First-principles data

When a wurtzite AlN(0001) capacitor with short-circuited W(110) electrodes (8 cation planes thick, bcc W strained to fit the film, abrupt single-domain model, polarized from bottom to top, with one N vacancy in the outermost layer at the top interface, one per 42 Å², neutral cell) is calculated with LDA on r²SCAN+rVV10 geometries (remark: not checked against measurements), the vacancy creation energy referred to N₂ at 0 K, with no correction is 3.88 eV.

When WF₆ on the (111) face of fluorinated bixbyite Y₂O₃ with 9.3 F/nm² (coverage 0.52 per nm², intact) is calculated with r²SCAN+rVV10 (remark: not checked against measurements; one of several forms of this termination), the adsorption energy, defined as E(adsorbate/surface) − E(surface) − E(free adsorbate) is -2.46 eV.

When an antiparallel bilayer of Sb2Te3 sliding from AbCaB CbAcB to AbCaB AcBaC stacking (sites lettered from the bottom, anions in capitals) is calculated with rev-vdW-DF2 (remark: not checked against measurements), the lattice const. (fixed to the 1L value) is 4.275 Å, the change in the electrostatic potential rise from the vacuum below to the vacuum above is -111.8 mV, the reversible 2D polarisation P⊥ (half the absolute change in perpendicular dipole moment per unit area) is 0.495 pC/m, the single-layer 2D elastic constant C11 is 60.4 N/m and the single-layer 2D elastic constant C12 is 15.5 N/m.

When an ordered monolayer of the alkyne C14H26 (R-C≡CH → RCC* + ½ H2, R = dodecyl) on (111) face of bare aluminum is calculated with optB88-vdW on rev-vdW-DF2 geometries (remark: this kind of calculation missed its lab check), the surface density that minimises the energy per adsorbed molecule (3.63, 4.15 and 4.84 compared) is 3.63 molecules/nm².

When an O atom (bonded to 2 Ga and 1 Zn at 1.84 to 1.93 Å) in Ga-Zn-O in the amorphous phase (Ga:Zn at. ratio 2:1) (defect-free, quenched sample 4) is calculated with DFT (r2SCAN) (remark: such values missed their lab check; a learned potential made the glass), the ¹⁷O QCC (C_Q) is 5.55 MHz and the EFG asymmetry parameter η is 0.07.

We ran r²SCAN+rVV10 on a gain peak (mostly the umbrella of CH3 bonded to N) in the infrared difference spectrum (after less before, reacting groups only, field normal to the surface, 20 cm-1 line width) of the step Ge-H* + Hf(NMe2)4 → Ge-Hf(NMe2)3* + HNMe2 on H–Ge(111) (one Ge–H bond per surface Ge) (1.2 nm² cell) (remark: the product may have lower forms) and found that its harmonic frequency is 1420 1/cm.

When a vanadium dopant on a Ga site in ZB GaAs (charge -1, spin 3/2, about C3v symmetry, nucleus: Ga with 4 As at 2.42 to 2.46 Å, 4.15 Å from the atom with the most spin, mean of 3 alike) is calculated with PBEsol on HSE06 geometries (remark: the isotropic part lacks core polarization), the A_iso(⁶⁹Ga) is 104 MHz and the Ga-69 dipolar hyperfine constant A_dip (A∥ = A_iso + 2A_dip) is 0.77 MHz.

We ran rev-vdW-DF2//r²SCAN+rVV10 on the reaction Zr(CH3COO)* + 3 F* → ZrF3(CH3COO)(g) at the added Zr atom (originally bonded to 6 F) on β-ZrF₄(100) plus one ZrF₄ formula unit (1.54 nm² cell) (remark: not checked against measurements) and found that its energy to desorb the etch product is 1.94 eV.